RuCl2(CO)3 adsorbed on Ru/Si-terminated CsCl-type RuSi(110) precovered with 6.2 CH3 per nm², A = 0.97 nm²
functional: rev-vdW-DF2
remark: the surface itself rearranges; the layer rearranges into a higher form than its reference, and a lower one may exist; an adsorbed state may be short-lived
longest C–O bond in the adsorbed species: 1.19 Å
longest Ru–Cl bond in the adsorbed species: 2.45 Å

Rh(acac)(cod) adsorbed on Rh(211) precovered with 11.2 H per nm², 1.78 nm² cell, acac: acetylacetonate, cod: 1,5-cyclooctadiene
functional: rev-vdW-DF2
longest C–O bond in the adsorbed species: 1.34 Å
longest Rh–C bond in the adsorbed species: 2.25 Å
intra-adsorbate C–H bond length: 1.17 Å